First-principles data

crystal	symmetry	theory	remark	energy of mixing ΔE_mix (reference states: AlBN2 and AlBP2, both in space group Pmc21) [meV per atom]
AlBPN	Pmc21	SCAN	doubtful: it includes the strain energy of another functional's geometry	139.4